{"formula": "CrB-type ScSi", "sg": "Cmcm", "xc": "HSE06", "density of states within about 0.4 eV of the Fermi level [states/eV per atom]": 0.378}
{"formula": "Cu3SbTe4", "sg": "No. 31", "case": "Sb-site Mo (Mo_Sb), substituted fraction x = 1/4", "xc": "HSE06", "remark": "doubtful: it includes the strain energy of another functional's geometry", "substitution energy [eV]": 1.11}
{"formula": "NiAs-type AlAs", "xc": "PBEsol", "density of states within about 0.4 eV of the Fermi level [states/eV per atom]": 0.242}
{"formula": "NdCoGe2", "sg": "Cmcm", "xc": "r2SCAN", "volume [Å³/atom]": 18.4}
{"formula": "YPt2Al", "sg": "No. 194", "case": "(10-10)-oriented surface, 7.5 Å thick film", "xc": "PBEsol", "remark": "doubtful", "density of states within about 0.2 eV of the Fermi level [states/eV per atom]": 0.498}
{"formula": "Co2TeO3Cl2", "sg": "P21/m", "case": "sheet, 2 layers", "xc": "r2SCAN+rVV10", "cleavage energy [J/m2]": 0.80}
{"formula": "Ti5Co6Ni", "sg": "No. 12", "xc": "GAM", "density of states within about 0.4 eV of the Fermi level [states/eV per atom]": 0.838}
{"formula": "Y6Bi5Te", "sg": "C2/m", "case": "(010) surface, 6.6 Å film", "xc": "HISS", "density of states within about 0.2 eV of the Fermi level [states/eV per atom]": 0.403}
{"formula": "Pt2SnBi", "sg": "No. 187", "case": "(11-20)-oriented surface, 6.4 Å thick film", "xc": "r2SCAN+SOC", "work function [eV]": 4.49}
{"formula": "TaMo6", "sg": "No. 148", "xc": "PBEsol+DMFT", "largest lasting moment of a d shell in the paramagnet [μB]": 0.000, "largest instantaneous moment of a d shell [μB]": 1.747, "mass enhancement of the quasiparticles": 1.088}
{"formula": "HoPO4", "sg": "No. 141", "xc": "HISS", "largest spin moment on one atom [μB]": 3.962}
{"formula": "Mg2Ir3Zn6", "sg": "No. 12", "case": "neutral Ir-site vacancy (V_Ir) (next to 1 Ir, 3 Mg and 8 Zn), 33-atom simulation cell, with respect to the elemental phases", "xc": "r2SCAN+SOC", "remark": "doubtful: it includes the strain energy of another functional's geometry", "formation energy [eV]": 1.17}
{"formula": "Al4NP2As", "sg": "No. 25", "xc": "HSE06", "theoretical widest gap near the Fermi level [eV]": 1.537, "theoretical gap between filled and empty levels [eV]": 1.537}
{"formula": "Hf3Nb4C2N5", "sg": "No. 1", "xc": "GAM", "density of states within about 0.4 eV of the Fermi level [states/eV per atom]": 0.343}
{"formula": "MgZn5S2Se4", "sg": "No. 8", "case": "neutral Zn-site vacancy (V_Zn) (site 3 of 5), 24-atom simulation cell, with respect to the elemental phases", "xc": "PET-OMat-S (machine-learned potential)", "formation energy [eV]": 3.85}
{"formula": "Zn3PBrI2", "sg": "Pm", "xc": "r2SCANh", "theoretical widest gap near the Fermi level [eV]": 2.722, "theoretical gap between filled and empty levels [eV]": 2.722}